Computed values

initially clean Cu(111) with 6.1 Cl atoms added per nm², recoil ejection of Cl from the surface, kick along the outward normal to the Cl atom, which has 3 Cl-Cu bonds to the surface and is outermost, 0.66 nm² cell at 0 K
functional: DFT (r2SCAN)
mean length of its Cl-Cu bonds to the surface (before the kick): 2.37 Å
Bader charge of the kicked Cl (before the kick): -0.51 e
mean Bader charge of the Cu bonded to it (before the kick): 0.15 e